Computed values

Crystal, Space group, Functional, Result
Ti₄Co₄Ge₇, "I4/mmm, tetragonal", r²SCAN, nearest neighbours (Co–Ge) 2.36 Å; nearest neighbours (Ge–Ge) 2.48 Å; nearest neighbours (Ti–Ge) 2.58 Å
MoFe₄, "I4/mmm, tetragonal", r²SCAN, nearest neighbours (Fe–Fe) 2.48 Å; nearest neighbours (Mo–Fe) 2.59 Å
Ba2AsSe4, P21/m, r²SCAN+rVV10, nearest neighbours (As–Se) 2.36 Å; nearest neighbours (Ba–Se) 3.33 Å
Na2BaVSe4, I-42m, r²SCAN+rVV10, nearest neighbours (V–Se) 2.35 Å; nearest neighbours (Na–Se) 2.81 Å; nearest neighbours (Ba–Se) 3.41 Å
La₂NiSiN, "P2₁/m, monoclinic", r²SCAN, nearest neighbours (Ni–N) 1.89 Å; nearest neighbours (Ni–Si) 2.32 Å; nearest neighbours (La–N) 2.41 Å
Cs₂SrH₂F₂, "I4/mmm, tetragonal", r²SCAN+rVV10, nearest neighbours (Sr–H) 2.35 Å; nearest neighbours (Sr–F) 2.38 Å; nearest neighbours (Cs–F) 2.85 Å
LiHoSe₂, "R-3m, rhombohedral", r²SCAN, nearest neighbours (Ho–Se) 2.84 Å; nearest neighbours (Li–Se) 2.84 Å
C₁₄H₁₂O₆S₃, "C2/c, monoclinic", r²SCAN+rVV10, nearest neighbours (C–H) 1.08 Å; nearest neighbours (C–O) 1.22 Å; nearest neighbours (C–C) 1.38 Å; nearest neighbours (O–S) 1.44 Å; nearest neighbours (C–S) 1.70 Å
Y₅Cu₃, "P-1, triclinic", r²SCAN, nearest neighbours (Cu–Cu) 2.48 Å; nearest neighbours (Y–Cu) 2.76 Å
SrTiGeO₅, "C2/c, monoclinic", r²SCAN, nearest neighbours (Ge–O) 1.76 Å; nearest neighbours (Ti–O) 1.88 Å; nearest neighbours (Sr–O) 2.46 Å
C14H18HgI2N2, P-1, r²SCAN+rVV10, nearest neighbours (H–C) 1.09 Å; nearest neighbours (N–C) 1.33 Å; nearest neighbours (C–C) 1.39 Å; nearest neighbours (N–Hg) 2.40 Å; nearest neighbours (Hg–I) 2.67 Å
NaLi₂SbCl₆, "R3, rhombohedral", r²SCAN, nearest neighbours (Li–Cl) 2.41 Å; nearest neighbours (Sb–Cl) 2.58 Å; nearest neighbours (Na–Cl) 2.80 Å
FrAmNb₂O₇, "Pmc2₁, orthorhombic", r²SCAN, nearest neighbours (Nb–O) 1.76 Å; nearest neighbours (Am–O) 2.32 Å; nearest neighbours (Fr–O) 3.06 Å
Y5Mn2C7, Cmmm, r²SCAN, nearest neighbours (C–C) 1.34 Å; nearest neighbours (Mn–C) 2.05 Å; nearest neighbours (Y–C) 2.30 Å
Cs₃V₅O₁₄, "P31m, trigonal", r²SCAN, nearest neighbours (V–O) 1.60 Å; nearest neighbours (Cs–O) 3.06 Å
LaZr₂Si₄, "Immm, orthorhombic", r²SCAN, nearest neighbours (Si–Si) 2.42 Å; nearest neighbours (Zr–Si) 2.69 Å; nearest neighbours (La–Si) 3.07 Å
NiPtZnAl, "F-43m, cubic", r²SCAN, nearest neighbours (Ni–Al) 2.57 Å; nearest neighbours (Ni–Zn) 2.57 Å; nearest neighbours (Pt–Zn) 2.57 Å
Sc₃Ir₄Zn, "P4/mmm, tetragonal", r²SCAN, nearest neighbours (Ir–Zn) 2.66 Å; nearest neighbours (Sc–Ir) 2.74 Å
InGa₂Al₂, "C2/m, monoclinic", r²SCAN, nearest neighbours (Ga–Ga) 2.48 Å; nearest neighbours (Ga–Al) 2.61 Å; nearest neighbours (In–Ga) 2.92 Å
CsRb₄F₅, "C2/m, monoclinic", r²SCAN, nearest neighbours (Rb–F) 2.78 Å; nearest neighbours (Cs–F) 2.93 Å
C₂₁H₁₅FO₂S, "P2₁, monoclinic", r²SCAN+rVV10, nearest neighbours (C–H) 1.08 Å; nearest neighbours (C–F) 1.35 Å; nearest neighbours (C–C) 1.37 Å; nearest neighbours (C–O) 1.37 Å; nearest neighbours (O–S) 1.50 Å
MgRhAu, "Cm, monoclinic", r²SCAN, nearest neighbours (Mg–Rh) 2.72 Å; nearest neighbours (Rh–Au) 2.74 Å; nearest neighbours (Mg–Au) 2.75 Å
YRh₂In, "P4/mmm, tetragonal", r²SCAN, nearest neighbours (Rh–In) 2.86 Å; nearest neighbours (Y–Rh) 2.86 Å
ZrNiPd2, P4/mmm, r²SCAN, nearest neighbours (Pd–Pd) 2.76 Å; nearest neighbours (Zr–Ni) 2.76 Å
C11H11N3O6S, Cc, r²SCAN+rVV10, nearest neighbours (H–O) 0.99 Å; nearest neighbours (H–N) 1.01 Å; nearest neighbours (C–H) 1.08 Å; nearest neighbours (O–N) 1.23 Å; nearest neighbours (C–N) 1.32 Å; nearest neighbours (C–O) 1.34 Å
Ta₃Al₃C, "Fd-3m, cubic", r²SCAN, nearest neighbours (Ta–C) 2.21 Å; nearest neighbours (Al–Al) 2.57 Å
RbK2NaH4, Cmcm, r²SCAN, nearest neighbours (Na–H) 2.20 Å; nearest neighbours (K–H) 2.69 Å; nearest neighbours (Rb–H) 3.09 Å
Y₄MgNi, "F-43m, cubic", r²SCAN, nearest neighbours (Y–Ni) 2.80 Å; nearest neighbours (Mg–Mg) 3.05 Å; nearest neighbours (Y–Mg) 3.33 Å
RbPu₂Br₅, "I4/mcm, tetragonal", r²SCAN+rVV10, nearest neighbours (Pu–Br) 3.05 Å; nearest neighbours (Rb–Br) 3.52 Å
C₈H₂₀I₄N₂Pb, "P2₁/c, monoclinic", r²SCAN+rVV10, nearest neighbours (N–H) 1.03 Å; nearest neighbours (H–C) 1.09 Å; nearest neighbours (H–I) 2.55 Å; nearest neighbours (Pb–I) 3.20 Å
AsTeS₃, "P2₁/c, monoclinic", r²SCAN+rVV10, nearest neighbours (As–S) 2.28 Å; nearest neighbours (Te–S) 2.39 Å
Ni2Cu3Al3, P-62m, r²SCAN, nearest neighbours (Ni–Al) 2.40 Å; nearest neighbours (Cu–Cu) 2.57 Å